Computed values

1. Ca2H2BrI (P4mm, No. 99): r²SCAN+D3(BJ) energy of formation -1.55 eV/atom
2. Ti2WC2Si (P3m1, No. 156): DFT-PBEsol energy of formation -0.61 eV/atom
3. Sr2PdAg (P4/mmm, No. 123): TM energy of formation -0.26 eV/atom
4. Cu2AuSbSe4 (I-42m, No. 121): PET-OMat-S (machine-learned potential) energy of formation -0.12 eV/atom
5. Cu4Zn2Si2Se7S (Pm): DFT-PBEsol energy of formation -0.41 eV/atom
6. Pb3Sn2S5 (R-3m, No. 166): DFT-HSE06 energy of formation -0.48 eV/atom
7. MgScPtAu (F-43m, No. 216): PET-MAD-S 1.6 (machine-learned potential) energy of formation -0.93 eV/atom
8. AlGaP2Te6Se2 (P1, No. 1): r²SCAN+D3(BJ)-ATM energy of formation -0.16 eV/atom
9. HfW2N (P4/nmm, No. 129): MACE-MPA-0 (machine-learned potential) energy of formation -0.80 eV/atom
10. ZnInGa (P4/nmm): PET-OMAD-S (machine-learned potential) energy of formation 0.03 eV/atom
11. D03 Fe3Ga (Fm-3m): DFT (LDA) energy of formation -0.13 eV/atom
12. NbSi2C3 (P3m1, No. 156): vdW-DF energy of formation -0.05 eV/atom